Computed values

We ran rev-vdW-DF2//r2SCAN+rVV10 on MoOF4 adsorbed on a full inhibitor layer of acetic acid (bound by AcOH + OH* → C2H3O2* + H2O; 3.4 per nm²), less one molecule per cell, on a-SiO2 (4.1 OH/nm²) (simulation cell cross-section 1.45 nm²) (remark: not checked against measurements; one patch of a glass that a learned potential made; the slab has a lower form) and found that its molecular ΔE_ads (negative for binding) is -0.82 eV. When the aqueous cleavage of the Si-O bond of SiF2-O in the ring SiF2O(SiH2O) (a cluster model of strained SiO2) by acid hydrolysis with H3O⁺ (microsolvated by 3 extra waters, 1 mol/L etchant, associative route) is calculated with ωB97M-V/C-PCM//B3LYP-D4 (remark: this method missed its lab check; no saddle was found, so a constrained structure stands in for it; probably too high, as the hydronium must stay beside the bond), the ΔG_TS1 relative to the sum of the isolated reactants (Si–O bond making, T = 25 °C) is 38.8 kJ mol⁻¹. When the surface reaction AlCl* ⟶ Al* + Cl* on the Al/Sc-terminated Al3Sc(111) slab is calculated with harmonic transition-state theory on rev-vdW-DF2 (remark: this method missed its lab check on barriers), the log10 of the forward rate constant in s⁻¹ at 200 °C is 10.2, the log10 of the forward rate constant in s⁻¹ at 300 °C is 10.6, the log10 of the forward rate constant in s⁻¹ at 400 °C is 10.9, the common logarithm of the rate constant of the back reaction in s⁻¹ per site, at 300 °C and unit coverages is 10.1 and the log10 of the probability of reaction per surface impingement from the gas at 300 °C is 0.0. When a Co(i) center in GaN (ground-state configuration in each charge state) is calculated with r2SCAN meta-GGA (remark: not checked against measurements), the algebraically smallest eigenvalue of P_ij, the elastic dipole tensor, in the +2 charge state with E_F at the valence-band edge (positive if the crystal expands) is 9.5 eV, the intermediate principal value of the elastic dipole tensor (positive = expansive) for charge state +2, Fermi level at the VBM is 17.4 eV and the largest eigenvalue of the defect force-dipole tensor at charge +2, with the Fermi level at the valence band edge (positive when the defect expands the lattice) is 17.4 eV. When a recoiling Si atom in Si (Fd-3m) (bonded to 4 Si, 144-atom cell at 0 K, kicked along [1 -0.62 0.12], 43° from pointing at a bonded neighbour, on a line that passes 1.0 Å from the Si atom 3.7 Å ahead) is calculated with r2SCAN molecular dynamics, the greatest distance of the primary recoil atom from its original site for an initial kinetic energy of 6.91 eV is 1.89 Å, the greatest distance of the primary recoil atom from its original site for an initial kinetic energy of 8.29 eV is 2.25 Å, the greatest distance of the primary recoil atom from its original site for an initial kinetic energy of 9.95 eV is 2.63 Å, the greatest distance of the primary recoil atom from its original site for an initial kinetic energy of 11.9 eV is 2.95 Å, the greatest distance of the primary recoil atom from its original site for an initial kinetic energy of 14.3 eV is 3.29 Å and the greatest distance of the primary recoil atom from its original site for an initial kinetic energy of 15.7 eV is 3.55 Å. We ran PBE0-D3(BJ) on gaseous ScEt3 and found that its d(Sc-C), centre to ligand is 2.175 Å, its q_IAO of the central Sc is 1.30 e and its net atomic charge of the central scandium atom by Bader partitioning is 1.83 e. When the (C(Al)–C(O)) defect complex in alpha-Al2O3 (net charge +3 e) is calculated with r2SCAN meta-GGA (remark: such values missed their lab check), the defect-induced change in the 1s binding energy of one oxygen atom 3.1 Å from the center of the defect (initial-state model, relative to the perfect crystal) is 1.24 eV, the defect-induced change in the 1s binding energy of one oxygen atom 3.5 Å from the center of the defect (initial-state model, relative to the perfect crystal) is 1.40 eV and the defect-induced change in the 1s binding energy of one oxygen atom 3.7 Å from the center of the defect (initial-state model, relative to the perfect crystal) is 1.40 eV. We ran PBE0-D3(BJ) on the gas-phase reaction ZnMe(NHEt) → ZnMe + NHEt (remark: not checked against measurements) and found that its bond dissociation enthalpy, ΔH_298 is 304.5 kJ mol⁻¹ and its ΔS(298 K, 1 bar) for the reaction is 150 J/(mol K). We ran DFT (PBEsol) on off-center substitutional O at the Al site in NiAl (Pm-3m, cubic) (remark: not checked against measurements) and found that its formation energy relative to the most stable O site in the extreme Ni-rich limit, where a native defect has zero formation energy is 1.35 eV, its formation energy relative to the most stable O site in the extreme Al-rich limit, where a native defect has zero formation energy is 3.35 eV and its formation energy relative to the most stable O site, at the midpoint of the chemical potential range is 2.35 eV. We ran HSE06 (partly with r2SCAN force constants) + T-matrix and Boltzmann transport on an Ag(C) center in beta-SiC (defects of charge +3, ignoring scattering from mobile carriers) (remark: the same calculation in r2SCAN missed its lab check on dopants that give free carriers; the defect's scattering is probably a little low; from a small supercell, whose images affect the defect strongly) and found that its critical defect density n_c for a 10% loss of lattice thermal conductivity (LTC) at 300 K is 1.1e+18 cm^-3 and its critical defect density n_c for a 50% loss of lattice thermal conductivity (LTC) at 300 K is 3.8e+19 cm^-3. When SiHI* dissociation to SiH* + I* on Si-terminated PtSi(011) (cell axes ordered b < a < c) is calculated with harmonic transition-state theory on r2SCAN+rVV10//rev-vdW-DF2 (remark: the same calculation in rev-vdW-DF2 missed its lab check on barriers), the log10 of the forward rate constant in s⁻¹ at 200 °C is 11.9, the log10 of the forward rate constant in s⁻¹ at 300 °C is 12.0, the log10 of the forward rate constant in s⁻¹ at 400 °C is 12.1 and the common logarithm of the rate constant of the back reaction in s⁻¹ per site, at 300 °C and unit coverages is 7.3. When an O atom (neighbours Zn at 1.95 Å (which has 4 O), Zn at 2.01 Å (4 O), Zn at 2.01 Å (3 O), In at 2.08 Å (5 O); 2.77 Å from the defect) at an O vacancy (charge 0; the missing O was bonded to 1 In and 3 Zn; nearest metals Zn at 1.6 Å, Zn at 1.8 Å, In at 1.9 Å, Zn at 3.1 Å and Zn at 3.2 Å) in amorphous In-Zn oxide (In:Zn = 1:3) (1 eV broadening, energy scale calibrated to ZnO's measured peak) is calculated with r2SCAN with half a core hole (remark: not checked against measurements; a learned potential made the glass; it may ionize in a larger cell), the O K-edge XAS peak cross-section (1st of 3 peaks) is 0.85 Mb, the σ_abs at O K-edge peak 2 of 3 is 1.08 Mb and the O K-edge XANES intensity at the top of peak 3 of 3 (as a cross section) is 0.58 Mb.